Simulation summary

Within HSE06, P-for-Cl substitution in a freestanding monolayer of BiOCl (remark: one charge is never the lowest in HSE06 (negative U); such values missed their lab check) is found to have a transition level above valence band (-1/-2) of 2.42 eV, a transition level below conduction band (-1/-2) of 1.35 eV and a transition level relative to the vacuum level (-1/-2) of -5.76 eV. Within r2SCAN, a mercury substitutional on tin (HgSn) in cassiterite (stannic oxide) (N↑ − N↓ equivalent to 2 μB at q = 0 and 1 μB at q = -1) (remark: such barriers missed their lab check, and real ones can be far lower) is found to have a Marcus capture barrier (electron capture at charge 0) of 0.01 eV, a classical capture barrier from the configuration-coordinate curves (hole capture at charge -1) of 0.04 eV and a Marcus capture barrier (hole capture at charge -1) of 0.03 eV. Si substituting for Co at the coincidence interface of Si-terminated CoSi2(111) with Ru(0001) (one antisite atom per 0.86 nm², matched at 7:13 surface cells, rotated by 5.2°, Ru strained by 2% and 2%) was studied in r2SCAN (remark: not checked against measurements; an idealized interface, with no sites tried inside the Ru; the conductor would break within itself first), where its free-surface segregation energy from a substitutional site in bulk CoSi2 (negative if bound) (antisite atom on the Ru fracture surface) equals -1.46 eV. Within HSE06-D3(BJ)//r2SCAN+rVV10, a neutral Sc atom on In's site in clean In-adatom InN(0001)-(2×2) surface (lateral cell area of 1.30 nm²) (remark: r2SCAN+rVV10 missed its lab check) is found to have a segregation energy from the fifth atomic layer to an adatom's place (negative if favourable) of 3.58 eV, a segregation energy from the fifth atomic layer to the top atomic layer (a site that bears an adatom) (negative if favourable) of 0.40 eV, a segregation energy from the fifth atomic layer to the top atomic layer (a threefold site) (negative if favourable) of 0.29 eV and a segregation energy from the fifth atomic layer to the third atomic layer (negative if favourable) of -0.16 eV. A C atom (bonded to 3 H and Si; one of 3 alike) of intact adsorbed SiMe3(OH) on bare (111)-oriented iridium surface (coverage 0.98 × 10¹⁴ cm⁻²) was studied in r2SCAN ΔSCF on r2SCAN+rVV10 geometries (remark: not checked against measurements), where its core-level C 1s binding-energy shift (relative to C bonded to 3 H and Si in gaseous SiMe3(OH), after adding the adsorbate-free surface's work function) equals -0.56 eV, its initial-state part of the C 1s shift (relative to C bonded to 3 H and Si in gaseous SiMe3(OH), after adding the adsorbate-free surface's work function) equals 1.28 eV and its final-state (screening) part of the C 1s shift (relative to C bonded to 3 H and Si in gaseous SiMe3(OH), after adding the adsorbate-free surface's work function) equals -1.84 eV. Within r2SCAN (VASP), Si substituting for N at an intrinsic stacking fault (ISF) on (111) in aluminium nitride (F-43m) (net charge -1 e) is found to have a Bader charge of Si (on the site nearest the fault plane) of -2.7 e, a shortest Si-Al distance (on the site nearest the fault plane) of 2.186 Å, a displacement of Si off its site (on the site nearest the fault plane) of 0.01 Å, a Bader charge of Si (far from the fault) of -2.6 e, a shortest Si-Al distance (far from the fault) of 2.188 Å and a displacement of Si off its site (far from the fault) of 0.00 Å. Within HSE06-D3(BJ), the band of the symmetric C-H stretch of CH3 bonded to Si (3 modes per cell) at the reacting site after the step O-H* + SiMe3(NMe2) → O-SiMe3* + HNMe2 on low-cristobalite SiO₂(101) (single-silanol coverage: 4.9 nm⁻²) (A_cell = 1.6 nm²) (remark: the product may have lower forms) is found to have a mean length of the stretching bonds of 1.094 Å. Co(CH₂CHCH)(CO)₃ on the Co/Si-terminated (110) surface of CoSi₂ was studied in rev-vdW-DF2, where its shortest bond from adsorbate Co to surface Si equals 2.44 Å, its shortest bond from adsorbate Co to surface Co equals 2.62 Å, its shortest bond from adsorbate C to surface Si equals 1.93 Å, its shortest bond from adsorbate C to surface Co equals 1.84 Å, its shortest bond from adsorbate O to surface Si equals 1.87 Å and its longest Co-C bond length within the adsorbate equals 2.15 Å. Within PBEsol, diffusion of interstitial nickel in c-indium sesquioxide (path: the lowest for long-range travel, charge +2) (remark: the supercell may bias an open shell's anisotropy; not checked against measurements) is found to have a lowest principal value of the saddle's elastic dipole less the ground state's orientation average (positive if it expands the crystal) of 1.8 eV, a middle principal value of the saddle's elastic dipole less the ground state's orientation average (positive if it expands the crystal) of 8.5 eV and a highest principal value of the saddle's elastic dipole less the ground state's orientation average (positive if it expands the crystal) of 9.8 eV. Within r2SCAN, a Ga atom (bonded to 4 O; 3.20 Å from the defect) at interstitial H (charge -1; as a hydroxyl; nearest metals Zn at 2.4 Å, Ga at 2.5 Å, Ga at 2.6 Å, Zn at 2.7 Å and Ga at 3.0 Å) in amorphous Ga-Zn oxide (Ga:Zn = 1:1) (remark: not checked against measurements; a learned potential made the glass; metals trap two of the electrons; includes a lasting rearrangement of the glass; without the cell's charged background, about 0.2 eV higher per unit of positive charge; with the core hole its sign may differ) is found to have an initial-state Ga 1s binding-energy shift (relative to its element's mean in the defect-free film) of 0.22 eV and an initial-state Ga 1s binding-energy shift (relative to the same atom without the defect) of 0.00 eV. Within r2SCAN, a Zn atom (bonded to 5 O; to 4 O without the defect; 2.84 Å from the defect) at interstitial H (charge -1; as a hydroxyl; nearest metals Zn at 2.3 Å, Zn at 2.3 Å, Zn at 2.5 Å, Zn at 2.6 Å and Zn at 2.8 Å) in amorphous In-Ga-Zn oxide (In:Ga:Zn = 2:1:3) (remark: such values missed their lab check; a learned potential made the glass; metals trap two of the electrons, and in HSE06 such forms are almost never as stable as charge +1; includes a lasting rearrangement of the glass) is found to have a quadrupole coupling C_Q of ⁶⁷Zn of -24.4 MHz and a field-gradient asymmetry η of 0.41. Within RPBE ΔSCF on r2SCAN+rVV10 geometries, a C atom (in CH2; bonded to 2 H, and to 2 Al of the surface) of the adsorbed product of the step Me* → CH2* + H* (earlier: Me is adsorbed alone) on bare (111)-oriented aluminum surface (coverage 0.91 × 10¹⁴ cm⁻²) (remark: not checked against measurements; the product may have lower forms) is found to have a core-level C 1s binding-energy shift (relative to C bonded to 4 H in gaseous CH4, after adding the adsorbate-free surface's work function) of -4.31 eV.